| Compound | Space group | Case | Functional | Remark | ΔE relative to Fm-3m [meV/atom] |
|---|---|---|---|---|---|
| Ba2AuAs | R3m | - | DFT-HSE06 | doubtful: it includes the strain energy of another functional's geometry | 44.17 |
| tetragonal HfPd2Al | P4/mmm | - | LDA (VWN) | doubtful: it includes the strain energy of another functional's geometry | 35.04 |
| cubic Sr2LuPO6 | Fm-3m | relaxed from C2/m | DFT-PBEsol | - | 0.00 |